Compound, Symmetry, System, Theory, Isotropic HFCC for ¹³C [MHz], "Dipolar part of the ¹³C hyperfine interaction, (A∥ − A_iso)/2 [MHz]", N↑ − N↓ in the atom's Voronoi cell [electrons], s-projected spin magnetization within the atom's PAW sphere [electrons], Np↑ − Np↓ in the atom's PAW sphere [electrons]
4H-SiC, "P63mc, #186", "complex of vanadium substituting for silicon and a native carbon interstitial, 4H polytype, charge 0, spin 1/2, on the quasi-cubic site of Si, about Cs symmetry, nucleus: C with 3 Si at 1.85 to 1.86 Å and 1 V at 1.97 Å, 1.97 Å from the atom with the most spin, mean of 2 alike", hybrid DFT (HSE06), -13.3, 1.93, -0.003, -0.002, -0.011